Within DFT-LDA, Cd substituting for Ga (site 3 of 3) in Y2CoGa8 (space group Cmmm) (1 in 24) is found to have a density of states within about 0.4 eV of the Fermi level of 0.314 states/eV per atom.

Within optB88-vdW, MoSe4Ta (space group P-6m2) is found to have a density of states within about 0.4 eV of the Fermi level of 0.369 states/eV per atom.

Cl substituting for Te (site 3 of 4) in WTe2 (space group Pmn21) (1 in 16) was studied in PBE+D3(BJ), where its density of states within about 0.4 eV of the Fermi level equals 0.298 states/eV per atom.

Ge3Ni2Pd3V (space group Amm2) was studied in DFT (PBEsol), where its density of states within about 0.4 eV of the Fermi level equals 0.693 states/eV per atom, its spin polarisation near the Fermi level equals 0.77 % and its largest spin moment on one atom equals 1.074 μB.

Neutral Ru(Al) in L21 AlNbRu2 (cell size N_atoms = 32) was studied in DFT (PBE), where its density of states within about 0.4 eV of the Fermi level equals 0.353 states/eV per atom.

Within DFT (PBEsol), Sn(Ga) in lithium gallium telluride (LiGaTe2) (space group R3m) (1/7 substitution) is found to have a density of states within about 0.4 eV of the Fermi level of 0.153 states/eV per atom.

GeSi7Ta2W2 (space group Imm2) was studied in optB88-vdW, where its density of states within about 0.4 eV of the Fermi level equals 0.268 states/eV per atom.

Within r2SCAN meta-GGA, ordered Hf0.2Ti0.8N (space group C2/m) is found to have a density of states within about 0.4 eV of the Fermi level of 0.401 states/eV per atom.

Within DFT (PBEsol), Mo5N8Ti3 (space group Pmm2) is found to have a density of states within about 0.4 eV of the Fermi level of 0.324 states/eV per atom.

Within r2SCAN meta-GGA, Sb(Te) (next to 3 W) in S6TaTe2W3 (space group P3m1) (doped with 25% antimony) (remark: doubtful) is found to have a density of states within about 0.4 eV of the Fermi level of 0.293 states/eV per atom.

Within DFT (PBE), TiPtS2Se2 (space group P-3m1) is found to have a density of states within about 0.4 eV of the Fermi level of 0.402 states/eV per atom.

NaTl-type GaLi was studied in DFT-LDA, where its density of states within about 0.4 eV of the Fermi level equals 0.205 states/eV per atom.

Neutral Si(C) in CGeSi2 (space group Cm) (biaxial ε∥ = +2%, (10-10) plane in the ordered lattice's basis, cell size 32 atoms) was studied in DFT-LDA, where its density of states within about 0.4 eV of the Fermi level equals 0.191 states/eV per atom.

Within DFT-LDA, GePb (space group F-43m) is found to have a density of states within about 0.4 eV of the Fermi level of 0.125 states/eV per atom.

Within DFT-LDA, Ag3Al4 (space group I4/mmm) (remark: doubtful) is found to have a density of states within about 0.4 eV of the Fermi level of 0.304 states/eV per atom.

Within DFT (PBEsol), CrO12ReW2 (space group I4/mmm) is found to have a density of states within about 0.4 eV of the Fermi level of 0.235 states/eV per atom.